2,2,6,6-tetramethyl-3,5-heptanedione (enol) adsorbed on Si(100)-(2×1), with one H on each dimer atom, coverage 0.42 per nm², intact
functional: r2SCAN+rVV10
remark: at best metastable, as a reacted form is lower in r2SCAN+rVV10
d_min(H_ads···H_surf), nonbonded: 2.27 Å
largest change in carbon-carbon bond length on adsorption: 0.010 Å